First-principles data

When the reaction Ni(dmap)2* → Ni(dmap)* + dmap* on Ni(111) (dmap: 1-dimethylamino-2-propoxide) is calculated with RPBE//rev-vdW-DF2 (remark: DFT didn't follow the whole path; the reactant is unbound in this method, so this means little), the activation barrier from the adsorbed reactant is 0.77 eV.
When the loss of one H atom from adsorbed CCHCHCHC(C)CHC to the Ru(0001) surface, leaving CCHC(C)CHCHCC* and H* is calculated with RPBE//rev-vdW-DF2, the activation barrier from the adsorbed reactant is 1.35 eV.
We ran RPBE//rev-vdW-DF2 on the reaction cyclo[CH2CH2CHCHCH]* → CpH* + H* on Si-terminated PtSi(011) (axes b < a < c) and found that its activation barrier from the adsorbed reactant is 0.95 eV.
When the reaction MoH(NH3)Cp2* → MoH(NH2)Cp2* + H* on Mo/N-terminated β-Mo2N(001) is calculated with RPBE//rev-vdW-DF2, the activation barrier from the adsorbed reactant is 0.94 eV.
We ran RPBE//rev-vdW-DF2 on N<sub>2</sub>* → 2 N* on Si-terminated tetragonal WSi<sub>2</sub>(112) (remark: the surface itself rearranges) and found that its activation barrier from the adsorbed reactant is 1.62 eV and its energy of the transition state relative to the gas-phase reactant is 1.68 eV.
We ran r2SCAN+rVV10//rev-vdW-DF2 on the reaction CCN* → CN* + C* on Si-terminated Mo3Si(110) (remark: the same calculation in rev-vdW-DF2 missed its lab check) and found that its activation barrier from the adsorbed reactant is 1.84 eV.
When iodine transfer from adsorbed SiI<sub>3</sub>N(C(CH<sub>3</sub>)(NCH<sub>3</sub>))(CH<sub>3</sub>) to the Si-terminated (111) face of NiSi<sub>2</sub> (forming SiI<sub>2</sub>N(C(CH<sub>3</sub>)(NCH<sub>3</sub>))(CH<sub>3</sub>)* + I*) is calculated with rev-vdW-DF2 (remark: this method missed its lab check; a lower, chelated state may have been missed), the activation barrier from the adsorbed reactant is 0.00 eV.
When dissociation of adsorbed CH<sub>3</sub>CH<sub>2</sub>CH<sub>2</sub>CH into adsorbed CH<sub>3</sub>CH<sub>2</sub>CH<sub>2</sub>C and an adsorbed H atom on Al-terminated γ-TiAl(110) is calculated with rev-vdW-DF2 (remark: this method missed its lab check), the activation barrier from the adsorbed reactant is 0.42 eV.
When *CH<sub>3</sub>CN → *CH<sub>2</sub>CN + *H on CoSi<sub>2</sub>(111) (Si-terminated) is calculated with optB88-vdW//rev-vdW-DF2 (remark: the same calculation in rev-vdW-DF2 missed its lab check), the activation barrier from the adsorbed reactant is 1.47 eV and the energy of the transition state relative to the gas-phase reactant is 0.29 eV.
We ran optB88-vdW//rev-vdW-DF2 on the reaction Al(CH3CH(CH2)CH3)(Me-amd)* → Al(CH3CH(CH2)CH3)* + Me-amd* on Al-terminated θ-CuAl2(001) (Me-amd: N,N'-dimethylacetamidinate) (remark: the same calculation in rev-vdW-DF2 missed its lab check; the saddle has no imaginary mode on a rigid slab; DFT didn't follow the whole path) and found that its activation barrier from the adsorbed reactant is 0.80 eV.
When the loss of one H atom from adsorbed SiHOH to the Mo(321) surface, leaving SiOH* and H* is calculated with RPBE//rev-vdW-DF2, the activation barrier from the adsorbed reactant is 0.01 eV.
When Al–F bond cleavage in adsorbed Al(N(CH<sub>3</sub>)<sub>2</sub>)F to give adsorbed Al(N(CH<sub>3</sub>)<sub>2</sub>) and F on Al/Ir-terminated IrAl(110) is calculated with RPBE//rev-vdW-DF2, the activation barrier from the adsorbed reactant is 0.99 eV.
We ran optB88-vdW//rev-vdW-DF2 on the bond-breaking step that turns adsorbed SiH<sub>2</sub>Cl<sub>2</sub> into adsorbed SiHCl<sub>2</sub> plus hydrogen adatom on Co/Si-terminated CoSi(100) (remark: the same calculation in rev-vdW-DF2 missed its lab check; it probably has a faster way to split) and found that its activation barrier from the adsorbed reactant is 0.33 eV and its energy of the transition state relative to the gas-phase reactant is -1.28 eV.
We ran r2SCAN+rVV10//rev-vdW-DF2 on splitting of chemisorbed W(CH<sub>2</sub>) into a tungsten adatom and adsorbed CH<sub>2</sub> on W(110) (remark: the same calculation in rev-vdW-DF2 missed its lab check) and found that its activation barrier from the adsorbed reactant is 0.20 eV.
When *SiCl<sub>3</sub>N(CH<sub>3</sub>)<sub>2</sub> → *SiCl<sub>2</sub>N(CH<sub>3</sub>)<sub>2</sub> + *Cl on TaSi<sub>2</sub>(10-12) (Si-terminated) is calculated with r2SCAN+rVV10//rev-vdW-DF2 (remark: the same calculation in rev-vdW-DF2 missed its lab check), the activation barrier from the adsorbed reactant is 0.56 eV and the energy of the transition state relative to the gas-phase reactant is -0.19 eV.
When SiCl<sub>2</sub>N(C(CH<sub>3</sub>)(NCH<sub>3</sub>))(CH<sub>3</sub>)_ad → Me-amd_ad + SiCl<sub>2</sub>_ad at the Si-terminated (011) surface of MnP-structured RhSi (b < a < c) (Me-amd: N,N'-dimethylacetamidinate) is calculated with r2SCAN+rVV10//rev-vdW-DF2 (remark: the same calculation in rev-vdW-DF2 missed its lab check), the activation barrier from the adsorbed reactant is 0.67 eV.